ReNpB4 (Pbam, no. 55) by r2SCAN (remark: the magnetic order is undecided) => total magnetic moment per atom 0.5 μB per atom
AlSi2P5 (Cm, no. 8) by HSE06 => computed bandgap energy 0.0 eV
FeAgRb2F6 (Fm-3m, no. 225) by r2SCAN => largest atomic magnetic moment 3.99 μ_B, saturation magnetisation μ_0M_s 0.00 T, energy of the lowest non-ferromagnetic order relative to the ferromagnetic state -9.1 meV per magnetic atom
HgTl2I4 (Ama2, no. 40) by r²SCAN+rVV10 => mass per unit volume 6.74 g/cm^3, atomization energy per atom 2.17 eV atom⁻¹